First-principles data

ωB97M-V//r²SCAN+rVV10 gives the reaction Si3H8(g) + H* → SiH3* + Si2H6(g) (exchange with a surface group; the molecule's Si atom gives one of its own H atoms to the leaving group, and takes the surface's) at a surface Si atom on (110) face of silicon capped with hydrogen atoms (1.25 nm² cell) (remark: not checked against measurements) an energy barrier measured from the adsorbed state of 1.76 eV, an apparent activation energy (TS relative to the separated reactants) of 1.33 eV, a reverse activation energy from the adsorbed products of 1.79 eV and an effective energy barrier including the desorption step (largest climb from any state to any later state) of 1.86 eV. LAK on r²SCAN geometries gives an O atom (bonded to 1 In, 1 Ga and 1 Zn; 3.95 Å from the defect) at interstitial H (charge +1; as a hydroxyl; nearest metals In at 2.5 Å, Zn at 2.5 Å, In at 2.7 Å, In at 2.7 Å and Zn at 2.7 Å) in amorphous In-Ga-Zn oxide (In:Ga:Zn = 1:1:2) (remark: such values missed their lab check; a learned potential made the glass) a C_Q(¹⁷O) of 4.46 MHz. DFT (r2SCAN) gives a freestanding 0.18 nm (010) film of dinickel silicide in #62 (1 atomic layer, 300 K, current along [100]) (remark: not checked against measurements; magnetic here, unlike the bulk, perhaps spuriously) a ballistic Landauer conductance per unit width at μ − EF = -0.2 eV of 3.13 G₀/nm, a ballistic Landauer conductance per unit width at μ − EF = -0.1 eV of 2.86 G₀/nm, a ballistic Landauer conductance per unit width at μ − EF = +0.1 eV of 2.80 G₀/nm and a ballistic Landauer conductance per unit width at μ − EF = +0.2 eV of 2.80 G₀/nm. HSE06 + Boltzmann transport with a constant relaxation time predicts that elemental potassium in #225 (r2SCAN structure) (remark: the same calculation in r2SCAN missed its lab check on Hall coefficients for a constant mean free path) has a weak-field ordinary Hall coefficient at 295 K of -4.80 ×10⁻¹⁰ m³/C. r²SCAN on r²SCAN+rVV10 geometries gives Y in place of Hf paired with a vacancy of O at the head-to-tail 90° domain wall on (011) in polar orthorhombic (Pca21) HfO2 (a twin that exchanges b and c, by the operation (a,c,b), charge +1, defect at (0, 0, 0) and (0.25, -0.25, -0.25) of the non-polar parent's cell, 3-fold O site, one defect per 74 Å² of wall) (remark: not checked against measurements; the periodic cell distorts the wall's potential step; the wall slides freely from some places; uncorrected for its images' field, which can attract the wall) a defect–wall interaction energy, with attraction counted as positive of 0.666 eV. ωB97M-V//ωB97X-D3(BJ) predicts that the gas-phase ion-pair formation e⁻ + SiMe3(NH2) → SiMe2(NH2)⁺ + CH3⁻ + e⁻ (remark: not checked against measurements) has a thermodynamic threshold energy at 0 K of 9.46 eV. DFT (r2SCAN) predicts that 4H-SiC:Ge (P63mc, 1.56% of Si sites, [Ge] = 7.6×10²⁰ cm⁻³) (periodic array of neutral dopants, site beside 4 C (hexagonal), at the undoped r2SCAN lattice, site symmetry 3m) (remark: not checked against measurements; another form is close in energy, and other methods may prefer it) has a c-axis strain εc for an unconstrained cell of 0.077 %, an in-plane lattice strain (⊥ c) on relaxing the cell of 0.077 %, a linear lattice strain per unit dopant concentration of 1.02 Å³ and a calculated Eg(strained) − Eg(unstrained) for the dopant-induced lattice strain alone of 0.000 eV. DFT (r2SCAN) predicts that a freestanding 0.7 nm (10-10) film of elemental ruthenium in #194 (6 atomic layers, both faces Ru-terminated and cut 0.78 Å above the next layer, with 8.7 N atoms/nm² adsorbed in an ordered layer on the top face, 300 K, current along [0001]) (remark: not checked against measurements; magnetic here, unlike the bulk, perhaps spuriously; functionals differ widely on its moments) has a G_ball/W of 6.47 G₀/nm, a ballistic conductance per unit cross-sectional area of 0.712 ×10¹⁵ S/m², a ballistic conductance per area normalized to the bulk value of 0.424, a conductivity ratio σ/σ_bulk assuming equal, constant relaxation times of 0.166, a majority-spin ballistic conductance fraction G_maj/(G_maj + G_min) of 56 % and a ballistic conductance normalized to the clean-film value in the same crystallographic direction of 0.629. r²SCAN on r²SCAN+rVV10 geometries gives a freestanding HfO2 membrane with (010) faces and 4 cation layers, derived from the polar oIII polymorph (Pca2_1) (polar axis c, with 2 × (O replaced by 2 F) on each face per 26 Å² cell) (remark: not checked against measurements; it may have no barrier to the lower form; only metastable) a surface energy (mean of both faces, relative to the crystal and free HF and H2O at 0 K) of -1.00 J/m², a total energy referenced to the monoclinic (P21/c) bulk crystal and isolated HF and H2O at T = 0 K of -348.2 meV per cation, a ΔE_rxn per O exchanged for 2 F (clean-slab reference, HF consumed, H2O formed, negative if favored) of -2.516 eV and a magnitude of the vacuum potential step across the slab of 2.32 eV. r²SCAN+rVV10//rev-vdW-DF2 predicts that the reaction Al(C2H5)Cl2* → AlCl2* + C2H5* on Al/Rh-terminated RhAl(110) (remark: the same calculation in rev-vdW-DF2 missed its lab check) has an activation energy from the adsorbed reactant of 0.38 eV and a TS energy vs. gas-phase reactant of -1.83 eV. DFT (r2SCAN) predicts that the 14 O atoms (those within 4 Å of the defect) at an O vacancy holding one H (charge +1; as H on metal; the missing O was bonded to 2 In and 2 Ga; nearest metals Ga at 2.1 Å, In at 2.2 Å, In at 2.2 Å, Ga at 2.4 Å and In at 3.5 Å) in a-In–Ga–Zn–O with cation ratio In:Ga:Zn = 3:2:1 (remark: not checked against measurements; a learned potential made the glass; without the cell's charged background, about 0.2 eV higher per unit of positive charge) has a mean initial-state chemical shift in O 1s binding energy with respect to the same sites in the defect-free host of 0.17 eV. scalar-relativistic r²SCAN gives a free pair of neutral sodium and tantalum atoms (lowest electronic state found, spin-unrestricted) a Nα − Nβ at R = 2 Å of 4, a Nα − Nβ at R = 2.2 Å of 4, a Nα − Nβ at R = 2.4 Å of 4 and a Nα − Nβ at R = 2.6 Å of 4.